DFT results

the reaction Ru(CH2CHCHCH2)(PhEt)* → Ru(CH2CHCHCH2)* + PhEt* on Ru(0001), PhEt: ethylbenzene by rev-vdW-DF2 => breaking Ru-C bond distance at the TS 2.66 Å, TS imaginary mode frequency with a frozen slab (absolute value) 80 1/cm, net adsorbate charge at the transition state from Bader analysis -0.32 e, zero-point energy contribution to the forward activation barrier -0.01 eV